atomic H adsorbed on bare α-quartz SiO2(0001), closed by siloxane bridges, coverage of 0.70 nm⁻² by RPBE-D3//r²SCAN+rVV10 (remark: not checked against measurements) -> adsorption energy (negative if bound) -0.04 eV, adsorption energy (against half a free H2 molecule) 2.24 eV
gaseous WCl3(OH), name: trichloro(hydroxo)tungsten by PBE0-D3(BJ)//ωB97X-D3(BJ) (remark: the singlet is spin-contaminated, so the true gap is probably about twice this) -> electronic energy of the singlet relative to the triplet 0.32 eV